## ZnTe (No. 216), under 4 GPa
DFT (r2SCAN) results
calculated lowest direct bandgap: 2.227 eV
measured: ZnTe (F-43m) at ambient pressure: band gap 2.28 eV (298 K)